Simulation summary

With r2SCAN, we obtain for a sheet of WSeTe in P63mc (3 layers) (remark: doubtful) an electron affinity χ of 3.33 eV.
With PBE0@PBE, we obtain for the (010) facet of hafnium zirconate in Pmmn (7.1 Å film) an electron affinity χ of 1.13 eV.
With PBEsol, we obtain for the (010) surface of Mg2Be4P3N in Cm (7.0 Å film) an electron affinity χ of 3.47 eV.
Calculations on a sheet of WSSe in R3m (1 layer) with PBE (remark: doubtful) yield an electron affinity χ of 3.98 eV.